## amorphous Si3N4 with 4.3 NH2 and 4.3 NH per 100 Å² versus amorphous SiO2 with 4.1 OH per 100 Å², initial uptake of bis(2,4-dimethylpentadienyl)ruthenium with no inhibitor, precursor partial pressure 10 Pa
transition-state theory on HSE06-D3(BJ)//r2SCAN+rVV10 (no better than guessing on published processes) results
remark: r2SCAN+rVV10 missed its lab check on sticking probabilities; first steps on ideal surfaces, not a film's selectivity; one patch of a glass that a learned potential made; the limits are for a further step that takes 1 s or no time; the slab has a lower form; this approach missed its lab check on selectivity; uptake on SiO2 is rough
lower limit of log10 of the uptake rate on Si3N4 over that on SiO2 at 150 °C: -11.2
upper end of the estimated range of log10 of the Si3N4-to-SiO2 uptake rate ratio at 150 °C: -2.2

## CuAu-I ordered InGaAs2 (space group P-4m2), missing Ga atom, ordered alloy, ground-state structure in each charge state
hybrid DFT (HSE06) results
remark: not checked against measurements
change in charged-state formation energy at EF = VBM, q = -2, hydrostatic ΔV/V = -1.5%: -85 meV
change in charged-state formation energy at EF = VBM, q = -2, hydrostatic ΔV/V = +1.5%: 59 meV
formation enthalpy change of the defect in charge state -2 with -2% equibiaxial strain in the (001) plane, Fermi energy at the valence-band edge: -232 meV
formation enthalpy change of the defect in charge state -2 with +2% equibiaxial strain in the (001) plane, Fermi energy at the valence-band edge: 27 meV
change in defect formation energy at -1% strain under uniaxial stress along [100] of the tetragonal cell for charge state -2, most favorable orientation, Fermi level at the VBM: -132 meV
change in defect formation energy at +1% strain under uniaxial stress along [100] of the tetragonal cell for charge state -2, most favorable orientation, Fermi level at the VBM: -44 meV

## the gas-phase ligand exchange Rh(CH2CHCH2)(CO)2 + SiH3N(CH3)2 → Rh(N(CH3)2)(CO)2 + SiH3CH2CHCH2
ωB97X-D3(BJ) results
entropy change of the reaction at 298 K and 1 bar: 19.4 J/(mol K)
vibrational zero-point term in ΔrH: -3.1 kJ/mol

## isolated system of one neutral nitrogen atom and one neutral bromine atom, sign convention: + for a positive Br end, state: lowest found
scalar-relativistic r2SCAN results
dipole moment at a separation of 0.9 Å: 0.39 D
dipole moment at a separation of 1 Å: 0.98 D
dipole moment at a separation of 1.1 Å: 1.49 D
dipole moment at a separation of 1.2 Å: 1.86 D
dipole moment at a separation of 1.3 Å: 2.07 D
dipole moment at a separation of 1.4 Å: 2.11 D

## reaction HCl* → Cl* + H* on Si/Ti-terminated C54-TiSi2(131) (axes a < b < c)
harmonic transition-state theory on RPBE//rev-vdW-DF2 results
remark: probably too high; no saddle, as the path falls straight to the products; a reactant or product has no intact minimum
log₁₀(k_−1/s⁻¹), reverse step, per site with θ = 1 for each reacting adsorbate, T = 300 °C: 1.2

## Ru (space group P63/mmc), substitutional Hf dopant
RPBE + defect scattering theory results
isotropic average of the dilute-limit defect resistivity per at.%: 4.51 μΩ cm per at.%

## gas-phase dissociative electron attachment e⁻ + In(iPr)3 → In(iPr)2 + iPr⁻
r2SCAN-D4//ωB97X-D3(BJ) results
remark: not checked against measurements
0 K thermochemical threshold energy: 2.27 eV

## layered hexagonal phase of AlN with an ytterbium cation fraction of 25%, constrained to stay flat, fully relaxed Al36Yb12N48 supercell, one special quasi-random structure
r2SCAN+rVV10 results
remark: not checked against measurements
a lattice parameter: 3.438 angstrom
c lattice parameter: 4.404 angstrom